Simulation summary

initially clean TiN(100) surface with O added to a coverage of 11.2 × 10¹⁴ cm⁻², recoil ejection of Ti from the surface, θ = 0° kick along the outward normal to Ti, 23.52 eV, anchored by 1 Ti-N and 4 Ti-O bonds, 0.42 Å below the highest atom, 0.71 nm² cell, 0 K, single trajectory
functional: r2SCAN molecular dynamics
E$_{kin}$,⊥ of the Ti atom at 53.42 fs: 4.26 eV
E$_{kin}$,⊥ of the Ti atom at 66.7 fs: 3.43 eV
E$_{kin}$,⊥ of the Ti atom at 81.44 fs: 2.74 eV
E$_{kin}$,⊥ of the Ti atom at 94.71 fs: 2.44 eV
E$_{kin}$,⊥ of the Ti atom at 111.42 fs: 2.15 eV